Computed values

Calculations on the S_Ni substitutional defect at the (111) twin boundary of MnP-type NiSi (0.88 solute atoms per nm²) with PBEsol (remark: not checked against measurements) yield a segregation energy at the most favourable site relative to the corresponding bulk NiSi site, negative if bound of -1.56 eV.